Computed values

DFT-PBEsol predicts that NiCuIn in Amm2 has a lowest optical-branch frequency at the BZ center (negative for an imaginary mode) of 41.53 cm⁻¹. PET-OMat-S (machine-learned potential) gives Fe2GeS4 in I-42m a lowest optical-branch frequency at the BZ center (negative for an imaginary mode) of 101.5 cm⁻¹. DFT-PBEsol gives Nb6W in C2/m a lowest optical-branch frequency at the BZ center (negative for an imaginary mode) of 95.52 cm⁻¹. HISS predicts that ZrNi6Al in P4/mmm has a lowest optical-branch frequency at the BZ center (negative for an imaginary mode) of 142.7 cm⁻¹. PBEsol+D3(BJ) gives bismuth(III) fluoride (BiF3) in Cmcm a lowest optical-branch frequency at the BZ center (negative for an imaginary mode) of 49.69 cm⁻¹. HSEsol predicts that aluminium antimonide (AlSb) in P6_3/mmc (biaxially strained by +1% in the (0001) plane) has a lowest optical-branch frequency at the BZ center (negative for an imaginary mode) of 109.7 cm⁻¹. PET-OMat-S (machine-learned potential) gives In4GaSb5 in Imm2 a lowest optical-branch frequency at the BZ center (negative for an imaginary mode) of 30.50 cm⁻¹. HSE12s predicts that Lu3RhNi2 in P4/mmm (constrained to the Sc3RhNi2 lattice) has a lowest optical-branch frequency at the BZ center (negative for an imaginary mode) of 67.03 cm⁻¹.